At the HSE06 level, the point defect B_i in 4H-SiC (in the lowest form on its migration path) (remark: not checked against measurements) shows a V_rel (q = +1, E_F = VBM) of 2.4 Å3 and a defect relaxation volume in charge state +1 at E_F = E_CBM of 2.8 Å3.